[r2SCAN] CaCu2Sn2 (No. 12), lattice parameters set to SrCu2Sn2 values: average distance from each atom to its closest neighbor = 2.708 Å, average of the 16 shortest interatomic distances from the Ca site = 3.524 Å
[r2SCAN] antiperovskite Mn4N, uniaxial ε_[001] = +1.5%, ε⊥ = 0: average distance from each atom to its closest neighbor = 2.163 Å, shortest Mn nearest-neighbour distance = 1.992 Å, maximum first-shell bond length around manganese = 2.838 Å
[r2SCAN] Ca4TeSF4 (No. 12), lattice parameters set to Ca4SeSF4 values: average distance from each atom to its closest neighbor = 2.389 Å, average of the 6 shortest interatomic distances from the Te site = 2.945 Å
[r2SCAN] Rb3ReO4 (No. 121), lattice parameters set to Cs3ReO4 values: average distance from each atom to its closest neighbor = 2.264 Å, average of the 4 shortest interatomic distances from the Rb site = 2.995 Å
[r2SCAN] SrO (P63/mmc), on the lattice of BaO: average distance from each atom to its closest neighbor = 2.619 Å, average of the 5 shortest interatomic distances from the Sr site = 2.687 Å
[r2SCAN] Hg4SiGe3 (No. 160), lattice parameters set to Sn4SiGe3 values: average distance from each atom to its closest neighbor = 2.694 Å, average of the 4 shortest interatomic distances from the Hg site = 2.942 Å
[HSE06] CdZn3Se3Te (No. 8), uniaxial ε_[001] = +3%, ε⊥ = 0: average distance from each atom to its closest neighbor = 2.556 Å, shortest Te nearest-neighbour distance = 2.635 Å, maximum first-shell bond length around tellurium = 2.764 Å
[r2SCAN+D3(BJ)] TiSn3Se8 (P2/m), +3.6% uniaxial strain along [100], other dimensions held: average distance from each atom to its closest neighbor = 2.664 Å, shortest Se nearest-neighbour distance = 2.591 Å, maximum first-shell bond length around selenium = 2.791 Å
[r2SCAN] InGa3P3Sb (P3m1), +1.6% biaxial strain in the (11-20) plane, other dimensions held: average distance from each atom to its closest neighbor = 2.453 Å, shortest Ga nearest-neighbour distance = 2.375 Å, maximum first-shell bond length around gallium = 2.698 Å
[r2SCAN] MgZn7O8 (No. 156), (0001) plane strained biaxially by +3%, remaining dimensions unchanged: average distance from each atom to its closest neighbor = 2.011 Å, shortest O nearest-neighbour distance = 2.008 Å, maximum first-shell bond length around oxygen = 2.020 Å
[r2SCAN] Li3Ag2HgAt6 (No. 157), lattice parameters set to Li3Ag2AuAt6 values: average distance from each atom to its closest neighbor = 2.864 Å, average of the 4 shortest interatomic distances from the Hg site = 3.148 Å
[r2SCAN] BeCdZn2S4 (No. 160), (0001) plane strained biaxially by +3%, remaining dimensions unchanged: average distance from each atom to its closest neighbor = 2.305 Å, shortest S nearest-neighbour distance = 2.093 Å, maximum first-shell bond length around sulfur = 2.546 Å